DFT results

Task: estimate the LDA result for cubic CaMgGe in F-43m, #216.
Answer: hole mass (harmonic mean over directions) 1.073 m_e

Q: What does r²SCAN give for rhombohedral MgHg2Zn2Te5 in R3m, #160?
A: The hole mass (harmonic mean over directions) is 0.154 m_e.

Task: estimate the HSE06 result for trigonal GaGeP in P3m1, #156 (+3% shear strain between [0001] and [11-20]).
Answer: lowest optical phonon at the zone centre (negative if imaginary) 66.30 cm⁻¹

Q: What does r2SCAN+D3(BJ)+SOC give for trigonal Cs2ZrCl6 in P-3m1, #164 (remark: doubtful)?
A: The mean electron effective mass is 2.70 electron masses.